Simulation summary

1. trigonal NaTlHfF$_6$ (P$\bar{3}$1c, no. 163): r2SCAN + SOC magnitude of the valence-band spin splitting 0.00 meV, valence-band spin-splitting strength α$_v$ 0.00 eV Å, spin splitting of the conduction band 0.00 meV, spin-splitting strength α in the conduction band 0.00 eV Å
2. orthorhombic YAuO$_3$ (Pbcm, no. 57): r2SCAN + SOC magnitude of the valence-band spin splitting 0.00 meV, valence-band spin-splitting strength α$_v$ 0.00 eV Å, spin splitting of the conduction band 0.00 meV, spin-splitting strength α in the conduction band 0.00 eV Å